HfBr₄ on unpassivated, bare Cu(111), non-dissociative adsorption, θ = 1.14 nm⁻² by vdW-DF2 => shortest Hf_ads–Cu_surf bond distance 2.71 angstrom